DFT results

When neutral antisite Ge on the W sublattice in WTiSiGe (Pmm2, #25) (32-atom supercell) is calculated with WC, the DOS within ~0.4 eV of EF is 0.474 states/eV per atom.
We ran PBE on Ga2Al2C3(11-20) (R-3m, #166) (slab thickness = 8.4 Å) and found that its CBM depth below vacuum is 3.92 eV.
When a neutral Zr monovacancy in ferroelectric orthorhombic ZrO2 (24-atom supercell) is calculated with PBEsol, the average outward breathing displacement of the defect's nearest neighbours is 0.255 Å and the max. displacement of host atoms is 0.919 Å.
We ran r2SCAN on a neutral Cu interstitial in NaSbTe2 (R-3m, #166) (28-atom supercell) and found that its max. displacement of host atoms is 0.286 Å.
When MgZnSe2 (P3m1, #156) is calculated with PET-MAD-S 1.6 (machine-learned potential), the V/N is 24.5 A^3/atom.
We ran PBEsol on a neutral Ge monovacancy in HfZrGeTiO8 (I-4, #82) (supercell size: 60 atoms, reference: pure elements) and found that its defect formation energy is 11.52 eV.
We ran LDA on a 2D sheet of β-HfNI (2-layer stack) and found that its cleaving energy is 0.16 J m-2.
We ran HSE06@PBE on SbAsO4 (P2_1/m, #11) and found that its calculated VBM–CBM gap is 4.61 eV.
We ran PBE on Ta2GeTe(010) (Imm2, #44) (slab thickness = 3.6 Å) and found that its DOS within ~0.2 eV of EF is 1.017 states/eV per atom.
When MgZn2SeTe2(010) (Imm2, #44) (slab thickness = 8.6 Å) is calculated with PBEsol, the surface energy is 0.38 J m-2.
We ran r2SCAN on Cd2SSe (P4/mmm, #123) and found that its V/N is 21.6 A^3/atom.
When KHInBP2O9 (P-1, #2) is calculated with RPBE (remark: doubtful: it includes the strain energy of another functional's geometry), the formation energy is -1.98 eV per atom.
When TiBr3 (R-3) is calculated with r2SCAN, the DOS within ~0.4 eV of EF is 0.658 states/eV per atom, the near-EF spin polarization is 99.92 % and the largest local spin magnetic moment μ_spin is 0.845 Bohr magnetons.
When a substitutional In impurity at the Zn site (next to 4 S) in CdZnSSe (P3m1, #156) (x_In = 12.5%) is calculated with PBE0 (remark: doubtful), the net μ_spin per cell is 0.000 Bohr magnetons and the largest local spin magnetic moment μ_spin is 0.000 Bohr magnetons.
When the (100) surface of TaWMo (Fmm2) (4.8 Å film) is calculated with r2SCAN (remark: doubtful: it includes the strain energy of another functional's geometry), the surface energy is 3.72 J m-2.
We ran vdW-DF-cx on orthorhombic Sb2Se3 (Pnma, #62) (remark: doubtful: it includes the strain energy of another functional's geometry) and found that its formation energy is -0.25 eV per atom. Experiment gives Sb2Se3 (Pnma) a formation enthalpy of -127.6 kJ/mol (orthorhombic, 298 K).
We ran PBEsol on OsPt4(10-11) (R-3m, #166) (slab thickness = 7.1 Å) and found that its surface energy is 2.34 J m-2.
We ran PBEsol on Ni2InSb(100) (Pmn2_1, #31) (slab thickness = 5.7 Å) and found that its mean NN distance is 2.529 Å, its film thickness (nucleus to nucleus) is 4.248 Å and its shortest interatomic distance d_min is 2.479 Å.
When SnSi (P6_3mc, #186) is calculated with PET-OMAD-S (machine-learned potential), the highest phonon frequency at q = 0 for the cell used in the calculation is 337.6 cm⁻¹ and the enthalpy of mixing ΔH_mix with respect to pure P63/mmc silicon and P63/mmc tin is 137.9 meV per atom.
We ran LDA on cubic K3Sb(110) (slab thickness = 8.7 Å) and found that its surface energy is 0.36 J m-2.
We ran PBE on AlGa5N6(10-10) (P31m, #157) (slab thickness = 4.8 Å) and found that its calculated VBM–CBM gap is 1.29 eV.
We ran r2SCAN on a substitutional As impurity at the C site in Si7C (P-43m, #215) (1-in-4 replacement) (remark: doubtful) and found that its DOS within ~0.4 eV of EF is 0.106 states/eV per atom.
We ran PBE on neutral antisite Mg on the Hf sublattice in CaMgHf2P4 (P4/mmm, #123) (supercell size: 64 atoms, reference: pure elements) and found that its defect formation energy is 2.19 eV.
When HfNi3 (R-3m, #166) is calculated with SevenNet-0 (machine-learned potential), the V/N is 12.9 A^3/atom.